- a-InGaZnO4 obtained at a quenching rate of 3 K ps⁻¹, O atom (bonded to 1 In, 1 Ga and 1 Zn; 2.87 Å from the defect) at an O vacancy (charge +2; the missing O was bonded to 1 In, 1 Ga and 2 Zn; nearest metals Zn at 2.1 Å, Zn at 2.3 Å, In at 2.5 Å, Zn at 3.0 Å and Ga at 3.1 Å): r2SCAN (remark: not checked against measurements; a learned potential made the glass; includes a lasting rearrangement of the glass; without the cell's charged background, about 0.2 eV higher per unit of positive charge; with the core hole its sign may differ) initial-state contribution to the O 1s binding energy shift from the average over O atoms in the defect-free film 0.00 eV, O 1s binding energy shift without final-state effects, relative to the same atom in the absence of the defect 0.26 eV
- pristine ruthenium (0001) substrate, S atom (bonded to H and C, and to 2 Ru of the surface) of intact adsorbed BuSH, areal coverage of 0.99 per square nanometer: r2SCAN on r2SCAN+rVV10 geometries (remark: at best metastable, as a reacted form is lower) Bader effective charge of sulfur in the ground state -0.03 e, Q_Bader of S (final state, incl. core-hole charge) -0.25 e, gain in QTAIM electron population of the adsorbate due to the core hole (exaggerates the charge transfer) 0.80
- surface decomposition of CNH* to CN* + H* on the Al termination of Al3Ta(110): harmonic transition-state theory on r2SCAN+rVV10//rev-vdW-DF2 (remark: the same calculation in rev-vdW-DF2 missed its lab check on barriers) base-10 logarithm of the forward reaction rate constant in s⁻¹ at 200 °C 3.2, base-10 logarithm of the forward reaction rate constant in s⁻¹ at 300 °C 4.9, base-10 logarithm of the forward reaction rate constant in s⁻¹ at 400 °C 6.2, common logarithm of the rate constant of the back reaction in s⁻¹ per site, at 300 °C and unit coverages 3.4
- gas-phase reaction MnF2 → MnF + F: PBE0-D3(BJ) bond dissociation enthalpy (BDE) at 298 K 526.1 kJ/mol, reaction entropy at 298 K and 1 bar 130 J/(mol K)